The reaction HfCl4 → HfCl4* (between the inhibitors) at a full inhibitor layer of (dimethylamino)trimethylsilane (bound by SiMe3(NMe2) → SiC5H14N* + ½ H2; 2.2 per nm²) on bare ruthenium(10-10) (A = 0.92 nm² per cell) was studied in optB88-vdW//r2SCAN+rVV10 (remark: not checked against measurements; its electronic state is in doubt; r2SCAN+rVV10's magnetism here may be an artefact; the top may be a constrained point on the way into the layer), where its transition-state energy (relative to the separated reactants) equals -0.48 eV and its activation barrier (from the adsorbed state) equals 0.44 eV.
The reaction HfCp(NMe2)3 → C11H22HfN3* + H* (by C-H scission; HfCp(NMe2)3 = (cyclopentadienyl)tris(dimethylamido)hafnium) at a full inhibitor layer of octylphosphonic acid (bound by OctPO3H2 → PC8H18O3* + ½ H2; 5.4 per nm²) on bare copper(111) (A = 1.48 nm² per cell) was studied in optB88-vdW//r2SCAN+rVV10 (remark: not checked against measurements; a surface atom is drawn up, over an unknown barrier; from a constrained structure, not a true saddle; its electronic state is in doubt), where its transition-state energy (relative to the separated reactants) equals 3.57 eV, its activation barrier (from the adsorbed state) equals 4.35 eV and its shift of the transition-state energy by the inhibitor (inhibited less uninhibited surface, each at its best site) equals 4.11 eV.
The reaction Mo(PhEt)2 → Mo(PhEt)* + PhEt (Mo(PhEt)2 = bis(ethylbenzene)molybdenum) on monoclinic HfO₂(-111) chlorinated to 2.3 Cl/nm² at terminal sites and 6.9 Cl/nm² at bridging sites (A = 1.31 nm² per cell) was studied in rev-vdW-DF2//r2SCAN+rVV10 (remark: r2SCAN+rVV10 missed its lab check on barriers; a lower path may exist; a spin crossing wasn't calculated; includes the strain of a crowded layer; the saddle may be that of another motion), where its transition-state energy (relative to the separated reactants) equals 0.86 eV.
Within optB88-vdW//r2SCAN+rVV10, the reaction HfCl4 → HfCl3* + Cl* at a full inhibitor layer of butylphosphonic acid (bound by BuPO3H2 → PC4H10O3* + ½ H2; 5.4 per nm²), less one molecule per cell, on bare cobalt(0001) (A = 1.47 nm² per cell) (remark: not checked against measurements; from a constrained structure, not a true saddle; the inhibitors move aside, over an unknown barrier; the top may be a constrained point on the way into the layer) is found to have a transition-state energy (relative to the separated reactants) of -0.36 eV and a shift of the transition-state energy by the inhibitor (inhibited less uninhibited surface, each at its best site) of 1.40 eV.
The reaction Si-H* + Si3H8 → Si-SiH3* + SiH3(SiH3) on Si(110), with one H on each top Si atom (1.25 nm² cell) was studied in ωB97M-V//r2SCAN+rVV10 with a CCSD(T) cluster correction (remark: r2SCAN+rVV10 missed its lab check on barriers), where its transition-state energy (relative to the separated reactants) equals 2.40 eV.
The reaction O-H* + Mo(C6H6)2 → O-Mo(C6H6)(C6H6·H)* on TiN(111) terminated by a full O overlayer where the next N plane would sit, with one H per three O (A = 0.93 nm² per cell) was studied in optB88-vdW//r2SCAN+rVV10 (remark: r2SCAN+rVV10 missed its lab check on barriers; a lower path may exist; a structure isn't fully relaxed; the path was followed in a higher electronic state), where its transition-state energy (relative to the separated reactants) equals 0.71 eV.
The reaction [C4H9S]* + Ru(EtCp)2 → EtCp* + [C4H9S]Ru(EtCp) (Ru(EtCp)2 = bis(ethylcyclopentadienyl)ruthenium) at a full inhibitor layer of butanethiol (bound by BuSH → C4H9S* + H*; 4.4 per nm²), less one molecule per cell, on bare Pnma-NiSi(010) (b < a, c) (A = 1.13 nm² per cell) was studied in optB88-vdW//r2SCAN+rVV10 (remark: not checked against measurements; from a constrained structure, not a true saddle; the reference layer relaxed to a lower form; the slab has a lower form), where its transition-state energy (relative to the separated reactants) equals 2.66 eV and its activation barrier (from the adsorbed state) equals 3.51 eV.
The reaction Ru(tmm)(CO)3 → Ru(tmm)(CO)2* + CO* (Ru(tmm)(CO)3 = tricarbonyl(trimethylenemethane)ruthenium) on β-Mo₂N-type W₂N(001), tetragonal, bare (A = 1.46 nm² per cell) was studied in r2SCAN+rVV10 (remark: this method missed its lab check on barriers; an unconfirmed saddle; the saddle may be that of another motion; the slab has a lower form), where its transition-state energy (relative to the separated reactants) equals -4.52 eV.
Within optB88-vdW//r2SCAN+rVV10, the reaction [C2H3O2]* + CoCp(CO)2 → [C2H3O2]Co(C5H5)(CO)* + CO (CoCp(CO)2 = dicarbonyl(cyclopentadienyl)cobalt) at a full inhibitor layer of acetic acid (bound by AcOH + OH* → C2H3O2* + H2O; 0.7 per nm²) on methylated amorphous SiO₂ with 2.8 Si-CH₃/nm² and 1.4 OH/nm² (model of SiOCH) (A = 1.45 nm² per cell) (remark: not checked against measurements; one patch of a glass that a learned potential made; the slab may have a lower form) is found to have a transition-state energy (relative to the separated reactants) of 1.31 eV, an activation barrier (from the adsorbed state) of 2.24 eV, a reaction energy (from the separated reactants to the adsorbed products) of 0.91 eV and a reaction energy (from the separated reactants to the separated products) of 1.19 eV.
The reaction O-H* + MoCl5 → O-MoCl4* + HCl at a full inhibitor layer of octylphosphonic acid (bound by OctPO3H2 → OctPO3H2*; 4.5 per nm²), less one molecule per cell, on amorphous Al₂O₃ film surface with an areal OH density of 7.2/nm² (A = 1.11 nm² per cell) was studied in r2SCAN+rVV10 (remark: not checked against measurements; from a constrained structure, not a true saddle; one patch of a glass that a learned potential made; the reference layer relaxed to a lower form; the slab has a lower form; the true top may be higher), where its transition-state energy (relative to the separated reactants) equals 0.13 eV, its activation barrier (from the adsorbed state) equals 1.19 eV and its shift of the transition-state energy by the inhibitor (inhibited less uninhibited surface, each at its best site) equals 1.44 eV.
Within r2SCAN+rVV10, the reaction Mo(CO)6 → Mo(CO)5* + CO at a full inhibitor layer of octylphosphonic acid (bound by OctPO3H2 + NH2* → PC8H18O3* + NH3; 4.3 per nm²), less one molecule per cell, on amorphous Si3N4 with 4.3 NH2 and 4.3 NH per nm² (1.16 nm² cell) (remark: not checked against measurements; a structure isn't fully relaxed; from a constrained structure, not a true saddle; its edge-sharing tetrahedra may be unusually reactive; one patch of a glass that a learned potential made; the reference layer relaxed to a lower form; the slab has a lower form) is found to have a transition-state energy (relative to the separated reactants) of 5.23 eV, an activation barrier (from the adsorbed state) of 5.72 eV and a shift of the transition-state energy by the inhibitor (inhibited less uninhibited surface, each at its best site) of 4.69 eV.
Within rev-vdW-DF2//r2SCAN+rVV10, the reaction Al(iBu)3 → C12H26Al* + H* (by C-H scission; Al(iBu)3 = triisobutylaluminium) at a full inhibitor layer of (dimethylamino)trimethylsilane (bound by SiMe3(NMe2) → SiC5H14N* + ½ H2; 2.0 per nm²) on bare tungsten(110) (A = 1.48 nm² per cell) (remark: not checked against measurements; the inhibitors move aside, over an unknown barrier) is found to have a transition-state energy (relative to the separated reactants) of 0.88 eV, an activation barrier (from the adsorbed state) of 1.61 eV, a shift of the transition-state energy by the inhibitor (inhibited less uninhibited surface, each at its best site) of 3.08 eV and a reaction energy (from the separated reactants to the adsorbed products) of -0.07 eV.
Within optB88-vdW//r2SCAN+rVV10, the reaction [C5H14NSi]* + Si(OH)(OtBu)3 → OH* + [C5H14NSi]Si(OtBu)3* (Si(OH)(OtBu)3 = tris(tert-butoxy)(hydroxy)silane) at a full inhibitor layer of (dimethylamino)trimethylsilane (bound by SiMe3(NMe2) → SiC5H14N* + ½ H2; 2.0 per nm²) on bare molybdenum(110) (A = 1.54 nm² per cell) (remark: not checked against measurements; from a constrained structure, not a true saddle) is found to have a transition-state energy (relative to the separated reactants) of 2.96 eV and an activation barrier (from the adsorbed state) of 3.95 eV.
Within r2SCAN+rVV10, the reaction O-H* + Ru(EtCp)2 → O-Ru(EtCp)* + EtCpH (Ru(EtCp)2 = bis(ethylcyclopentadienyl)ruthenium) at a full inhibitor layer of (dimethylamino)trimethylsilane (bound by SiMe3(NMe2) + H* → SiC3H9* + C2H7N; 2.7 per nm²), less one molecule per cell, on amorphous MoO3 with 4.1 OH per nm² (a model of molybdenum's native oxide) (1.46 nm² cell) (remark: not checked against measurements; a lower path may exist; from a constrained structure, not a true saddle; one patch of a glass that a learned potential made) is found to have a transition-state energy (relative to the separated reactants) of 1.26 eV, an activation barrier (from the adsorbed state) of 2.38 eV and a shift of the transition-state energy by the inhibitor (inhibited less uninhibited surface, each at its best site) of 1.39 eV.
Within rev-vdW-DF2//r2SCAN+rVV10, the reaction O-H* + HfCl4 → O-HfCl3* + HCl at a full inhibitor layer of (dimethylamino)trimethylsilane (bound by SiMe3(NMe2) + H* → SiC3H9* + C2H7N; 2.3 per nm²) on rutile SnO₂(110) bearing 4.7 on-top (terminal) OH and 4.7 bridging OH per square nanometre (A = 1.29 nm² per cell) (remark: not checked against measurements; from a constrained structure, not a true saddle; sensitive to the slab's thickness) is found to have a transition-state energy (relative to the separated reactants) of 1.74 eV, an activation barrier (from the adsorbed state) of 1.99 eV and a shift of the transition-state energy by the inhibitor (inhibited less uninhibited surface, each at its best site) of 2.42 eV.
The reaction O-[C6H11]* + Hf(NMe2)4 → O-Hf(NMe2)3* + [C6H11]NMe2* (Hf(NMe2)4 = tetrakis(dimethylamido)hafnium) at a full inhibitor layer of 3-hexyne (bound by hexyne + H* → C6H11*; 2.8 per nm²) on wurtzite-structure (B4) CoO(0001) with 5.7 bridging OH per nm², standing in for the native oxide of cobalt (A = 1.40 nm² per cell) was studied in optB88-vdW//r2SCAN+rVV10 (remark: not checked against measurements; from a constrained structure, not a true saddle; other bonds change too; this method nearly closes the oxide's gap), where its transition-state energy (relative to the separated reactants) equals 3.02 eV and its activation barrier (from the adsorbed state) equals 3.82 eV.